Computed values

Q: What does DFT-PBEsol give for Ag2Mn2TiSe6 in P-31m?
A: The mean atomic volume is 20.1 Å3/atom.

Task: estimate the r2SCAN+rVV10 result for a neutral Si vacancy in SiBi3O7 in P63 (44-atom cell, from the pure elements).
Answer: E_f 10.42 eV

Task: estimate the MACE-MPA-0 (machine-learned potential) result for Mn5ZnGa2 in I4/mmm.
Answer: lowest zone-centre optic mode frequency (negative when imaginary) 121.6 cm-1

Q: What does DFT-HSE06 give for Fe4CoGa in Cm (remark: doubtful: the cell and its end members may not have kept one structure)?
A: The Co5Ga–Fe5Ga mixing energy (C2/m endmembers as reference) is -106.3 meV atom⁻¹.

Task: estimate the HISS result for a 2D sheet of GeSiS3 in P21/c (2 layers).
Answer: CBM depth below vacuum 3.28 eV

Q: What does DFT-PBEsol give for the (100) surface of HfTiV2O8 in Cmmm (9.7 Å film)?
A: The magnetic moment is 0.17 Bohr magnetons per atom.

Task: estimate the DFT-HSE06 result for Cd incorporated on the Sb sublattice in Sr2Pd4P3Sb in P-4m2 (1 in 4).
Answer: electronic density of states near the Fermi level (within about 0.4 eV) 0.389 states/eV per atom

Q: What does DFT-HSE06 give for a (110)-oriented film of ZrAu2Ga (about 9 Å thick, with Ag for the outermost Au)?
A: The calculated band gap is 0.00 eV.

Task: estimate the DFT-r2SCAN result for a (100) slab of KNaGdTaO5 in P4/nmm (8.5 Å film).
Answer: γ_surf 0.84 J/m²

Task: estimate the DFT-PBEsol result for a (11-20) slab of Rh3Cu in P-6m2 (8.0 Å film).
Answer: electronic density of states near the Fermi level (within about 0.2 eV) 1.443 states/eV per atom

Q: What does DFT-r2SCAN give for Sn substituting for Ga (site 1 of 5) in Ba2CuGa7 in C222 (1 in 21)?
A: The electronic density of states near the Fermi level (within about 0.4 eV) is 0.320 states/eV per atom.

Task: estimate the BLYP result for HgZnC4N4S4 in P1.
Answer: calculated largest energy gap near the Fermi level 2.519 eV and calculated HOMO-LUMO gap 2.519 eV

Q: What does DFT-PBEsol give for Zr incorporated on the Eu sublattice in EuIrAl4Si2 in P4/mmm (1 in 4) (remark: doubtful: the result may have an error that comes from the set-up or the analysis)?
A: The average distance from the dopant site to its 16 nearest neighbors is 3.274 Å.

Task: estimate the rev-vdW-DF2 result for Bi incorporated on the Sn sublattice (next to 4 S and 2 Se) in Pb4Sn2S3Se3 in Pmm2 (1 in 4).
Answer: calculated HOMO-LUMO gap 0.000 eV

Q: What does PET-OMat-S (machine-learned potential) give for Ca5YAg3 in Amm2?
A: The vt (polycrystal) is 1.752 km s⁻¹ and the Debye temperature from elastic wave velocities is 188.0 K.

Task: estimate the DFT-HSE06 result for Te incorporated on the I sublattice (site 1 of 2) in RbKSr2I6 in R3 (1 in 18).
Answer: cell length a 8.764 Å, c-axis lattice parameter 22.55 Å, average distance from the dopant site to its 4 nearest neighbors 3.549 Å and volume change per atom 0.338 %

Q: What does DFT-PBEsol give for CoAg2Cu in R3m?
A: The magnetic moment is 0.41 Bohr magnetons per atom.

Q: What does M08-HX give for HgCN2 (mercuric cyanamide) in P21/c?
A: The calculated largest energy gap near the Fermi level is 5.431 eV and the calculated HOMO-LUMO gap is 5.431 eV.

Q: What does r2SCAN+rVV10 give for a neutral In antisite on the Cd site in CdIn2Se4 (cadmium indium selenide) in I-42m (28-atom cell)?
A: The calculated largest energy gap near the Fermi level is 1.171 eV and the calculated HOMO-LUMO gap is 0.000 eV.
Measurements on undoped CdIn2Se4 (phase not stated) find a band gap of 1.55 eV (298 K).

Q: What does DFT (LDA) give for Pb incorporated on the In sublattice (site 1 of 2) in In2GaAl3P6 in P3m1 (1 in 6) (remark: doubtful)?
A: The calculated largest energy gap near the Fermi level is 0.494 eV.

Task: estimate the PBEsol+DMFT result for a neutral Si antisite on the Fe site in MnFeSi2 in P4/mmm (32-atom cell).
Answer: max. long-lived d moment (PM state) 0.257 Bohr magnetons and largest instantaneous d-electron local moment 1.773 Bohr magnetons

Task: estimate the vdW-DF2 result for a neutral La monovacancy in LaNiGeN in P4/nmm (32-atom cell, from the pure elements) (remark: doubtful: it includes the strain energy of another functional's geometry).
Answer: E_f 3.57 eV

Q: What does DFT-PBEsol give for the (11-20) surface of LiCrSe2 in P-3m1 (10.9 Å film)?
A: The max. atomic spin moment ms is 2.915 Bohr magnetons.

Q: What does DFT-PBEsol give for a (110) slab of MoCo2Al in Fm-3m (10.3 Å film)?
A: The electronic density of states near the Fermi level (within about 0.2 eV) is 0.765 states/eV per atom, the spin polarization ratio near the Fermi energy is 17.94 % and the max. atomic spin moment ms is 1.118 Bohr magnetons.

Q: What does PBE0 give for Cs4AgAuBi2 in C2/m?
A: The calculated band gap is 1.95 eV.

Q: What does DFT-PBEsol give for a neutral Ir vacancy in CrFe4Ir in F-43m (24-atom cell) (remark: doubtful)?
A: The mean outward NN displacement Δr around the defect is -0.002 Å and the maximum host-atom displacement is 0.010 Å.

Task: estimate the DFT-PBEsol result for Si incorporated on the In sublattice in UIn3 in Pm-3m (1 in 24) (remark: doubtful: the result may have an error that comes from the set-up or the analysis).
Answer: max. atomic spin moment ms 2.372 Bohr magnetons

Q: What does HISS+SOC give for a (100) slab of RbSr2BiO5 in Immm (6.3 Å film)?
A: The calculated Eg^dir is 3.310 eV.

Task: estimate the DFT-r2SCAN result for a (110) slab of V5Cr4Zn in P4/mmm (6.2 Å film).
Answer: electronic density of states near the Fermi level (within about 0.2 eV) 1.064 states/eV per atom

Q: What does r2SCAN+rVV10 give for HgZn4Te5 in Imm2?
A: The calculated band gap is 1.18 eV.

Task: estimate the HSE12s result for Sn incorporated on the Cr sublattice (12-fold site) in LaCrOSe2 in C2/m (1 in 6).
Answer: net spin magnetization integrated over the cell 15.02 Bohr magnetons and max. atomic spin moment ms 3.231 Bohr magnetons

Q: What does DFT-HSE06 give for Ti incorporated on the vanadium sublattice in VZrCN in R-3m (1 in 8)?
A: The electronic density of states near the Fermi level (within about 0.4 eV) is 0.283 states/eV per atom.